DFT results

Compound & Case & Method & Remark & Energy of the corresponding bulk at the same strain with respect to unstrained monoclinic (P21/c) bulk [meV per cation] \\
\hline
T-phase (P42/nmc) Hf0.5Zr0.5O2 (110) film with 6 layers of metal ions and vacuum on both sides & indexed on a 3.6 × 3.6 × 5.2 Å cell, Hf and Zr in alternate planes, at +3% biaxial strain, bare, held to its symmetry & r2SCAN+rVV10 & not checked against measurements & 169.0 \\